r2SCAN+rVV10 predicts that RbTmCl4 [C2/c] (remark: 4f levels left out) has an energy above hull (E_hull) of 42 meV/atom and a mass density of 3.56 g/cm3.